Q: What does r2SCAN+rVV10 give for As2Se3(010) grown on c-BN(110)?
A: The work of separation is 0.35 J/m², the shortest distance across is 2.91 Å and the interface dipole is -0.26 eV.

Q: What does r2SCAN+rVV10 with HSE06 band edges give for a NbSb2(001)/Cu2GeS3(010) stack (remark: this method failed a lab check: a barrier's change between two metals on one substrate)?
A: The electron barrier is 0.31 eV and the hole barrier is 0.92 eV.

Task: estimate the r2SCAN+rVV10 result for TiAlN2(001) [rock salt (100)] grown on YNiSb(100) (remark: this method failed a lab check: work of separation).
Answer: work of separation 2.26 J/m²

Q: What does r2SCAN give for AlN(0001) with a HfGa2 overlayer?
A: The interface energy is 1.99 J/m².

Task: estimate the r2SCAN+rVV10 with HSE06 band edges result for P-3m1 SrMg2N2(0001) on P42/nmc ZrO2(101).
Answer: valence offset (film less substrate) 1.45 eV and conduction offset (film less substrate) -1.30 eV

Task: estimate the r2SCAN with hybrid band edges result for amorphous ZrO2 on In2AsP (remark: a learned potential made the glass; this method failed its lab check).
Answer: electron barrier 2.43 eV and hole barrier 2.275 eV

Q: What does r2SCAN+rVV10 with HSE06 band edges give for Cmcm Gd3NbO7(100) on Fd-3m Ca2Ta2O7(110) (remark: 4f levels left out)?
A: The valence offset (film less substrate) is -1.21 eV and the conduction offset (film less substrate) is -0.66 eV.

Task: estimate the r2SCAN result for amorphous TiZnO3 on 4H-SiC (remark: a learned potential made the glass).
Answer: insulator density 4.268 g/cm³ and insulator's optical permittivity 4.369

Q: What does r2SCAN+rVV10 give for TaO2(100) grown on Sr4As2O(001)?
A: The shortest distance across is 2.33 Å and the interface dipole is 1.56 eV.

Q: What does r2SCAN give for type-B NiSi2(111)/Si(111) contact with Co dopant on the interfacial Ni site (0.49×10¹⁴ cm⁻²) (remark: an idealized interface; this method failed its lab check)?
A: The segregation energy (from the interior of NiSi2) is 0.73 eV.

Q: What does r2SCAN give for PdAs2 on β-Ga2O3(001)?
A: The interface energy is 1.48 J/m².

Task: estimate the r2SCAN with HSE06 band edges result for AlAs(001) with a HfSn overlayer (remark: this method failed its lab check).
Answer: electron barrier 0.80 eV and hole barrier 1.20 eV